amorphous In-Zn oxide (In:Zn = 1:3), O atom (bonded to 2 In and 1 Zn; 2.68 Å from the defect) at interstitial H (charge +1; as a hydroxyl; nearest metals Zn at 2.4 Å, Zn at 2.5 Å, Zn at 2.6 Å, In at 2.7 Å and Zn at 2.8 Å) | r2SCAN meta-GGA (remark: not checked against measurements; a learned potential made the glass; includes a lasting rearrangement of the glass; without the cell's charged background, about 0.2 eV higher per unit of positive charge; with the core hole its sign may differ) | initial-state ΔBE(O 1s) vs. the O mean in the defect-free film -0.13 eV | initial-state chemical shift of the O 1s XPS binding energy from the same atom's defect-free value 0.11 eV
non-crystalline In–Ga–Zn oxide with [In]:[Ga]:[Zn] = 1:2:1, O atom (bonded to 2 Ga and 1 Zn; 3.94 Å from the defect) at an O vacancy (charge 0; the missing O was bonded to 1 Ga and 3 Zn; nearest metals Zn at 1.5 Å, Zn at 1.6 Å, Zn at 1.6 Å, Ga at 2.7 Å and In at 3.5 Å) | r2SCAN meta-GGA (remark: not checked against measurements; a learned potential made the glass; with the core hole its sign may differ) | initial-state ΔBE(O 1s) vs. the O mean in the defect-free film 0.24 eV | initial-state chemical shift of the O 1s XPS binding energy from the same atom's defect-free value -0.12 eV